Computed values

- yttrium cobalt boride Y<sub>2</sub>CoB<sub>6</sub> in Pbam: DFT-r2SCAN cell volume per atom 10.5 A^3/atom
- RhCu2 in P-3m1: DFT-r2SCAN ρλ product along the least favorable axis 11.9 ×10⁻¹⁶ Ω m²
- Sc8CAs3Te4 in R-3m: DFT-r2SCAN (remark: metallic, and in good metals electrons carry most of the heat) B/G 1.50, longitudinal wave speed c<sub>L</sub> 5.49 km s⁻¹, S-wave velocity V<sub>S</sub> 3.26 km s⁻¹, mean sound velocity v<sub>m</sub> 3.61 km s⁻¹, Θ<sub>D</sub> 384 K, minimum lattice contribution to the thermal conductivity 0.86 W/m·K
- K2LiNp2S6 in C2/m: r²SCAN+rVV10 electron occupation of the 3p subshell per potassium atom 6.0, occupied K 3p band center relative to the valence band maximum -13.38 eV, electron occupation of the 6d subshell per neptunium atom 2.5, electron occupation of the 5f subshell per neptunium atom 3.9, occupied Np 5f band center relative to the valence band maximum -1.08 eV, electron occupation of the 3p subshell per sulfur atom 4.6
- C<sub>12</sub>H<sub>8</sub>MnN<sub>6</sub>O<sub>5</sub> in P-1: r²SCAN+rVV10 single-crystal elastic constant C11 87.1 GPa, single-crystal elastic constant C12 21.4 GPa, single-crystal elastic constant C13 35.8 GPa, single-crystal elastic constant C22 42.3 GPa, single-crystal elastic constant C23 29.5 GPa, single-crystal elastic constant C33 59.5 GPa
- Y<sub>6</sub>Bi<sub>3</sub>Sb<sub>2</sub>Te in C2/m: r²SCAN+rVV10 single-crystal elastic constant C11 147 GPa, single-crystal elastic constant C12 20.1 GPa, single-crystal elastic constant C13 23.9 GPa, single-crystal elastic constant C22 114 GPa, single-crystal elastic constant C23 57.4 GPa, single-crystal elastic constant C33 109 GPa
- Mg<sub>3</sub>Ni<sub>2</sub>Ga<sub>3</sub> intermetallic in Cmcm: DFT-r2SCAN theoretical energy band gap 0.00 eV
- niobium cobalt boride NbCoB<sub>2</sub> in Pnma: DFT-r2SCAN N(E<sub>F</sub>) 0.37 per eV per atom